| Compound | Space group | System | Theory | Remark | Result | experiment |
|---|---|---|---|---|---|---|
| CuSeO4 | P-1, No. 2 | - | PBEsol | - | highest spin magnetic moment among all atomic sites 0.615 Bohr magnetons | CuSeO4 (Pnma): ordered moment 0.9 μB (for Cu, 7.2 K) |
| (100) Ag8Sb surface | I4/mmm, No. 139 | film 8.7 angstroms in thickness | PBEsol | - | DOS within ~0.2 eV of EF 0.244 states/eV per atom | - |
| (001) NiWO4 surface | P21/c, No. 14 | film 7.5 angstroms in thickness | HSEsol | doubtful: the cell's symmetry or starting geometry may have kept it from a lower structure | ionisation energy 7.90 eV | - |
| Ca2Ir2InSn3 | Cm | neutral Ca vacancy (next to 3 In, 3 Ir and 7 Sn), 32-atom cell | PBEsol | - | DOS within ~0.4 eV of EF 0.443 states/eV per atom | - |